RhCo3 (No. 194), (0001) surface plane, d_slab = 8.1 Å
functional: HSE03
remark: doubtful: it includes the strain energy of another functional's geometry
γ_surf: 1.1 J/m^2

InAl4Sb5 (No. 82), (100) surface plane, d_slab = 9.8 Å
functional: r2SCAN meta-GGA
remark: doubtful: it includes the strain energy of another functional's geometry
γ_surf: 1.0 J/m^2